Calculated properties

polar orthorhombic zirconium oxide, substitutional cadmium on the zirconium site (Cd_Zr); DD-RSH-CAM (remark: this charge state isn't settled); distance between Cd and its nearest neighbor O in the -2 charge state: 2.16 Å; Cd off-site displacement, q = -2: 0.07 Å